First-principles data

When the band of the Si-H stretch of SiH2 bonded to two Si (2 modes per cell) at the reacting site after the step Si2H6(g) → Si2H5* + H* (at the two atoms of one dimer (bare Si and bare Si)) on (2×1) reconstruction of clean Si(001) (2.4 nm² per periodic cell) is calculated with PBEsol (remark: not checked against measurements; the product may have lower forms), the absolute IR intensity A per cell (E-field perpendicular to the surface) is 34 km/mol.

We ran PBEsol on the band of the bend of CH bonded to two C (the 7th highest in wavenumber of 9 such; one mode per cell) at the reacting site after the step OH* + aniline → NHPh* + H2O on hydroxylated m-HfO$_{2}$($\bar{1}$11) surface (OH coverage: 2.3 nm⁻² terminal, 2.3 nm⁻² bridging) (1.3 nm² per periodic cell) (remark: not checked against measurements; the product may have lower forms) and found that its absolute IR intensity A per cell (E-field perpendicular to the surface) is 6.3 km/mol.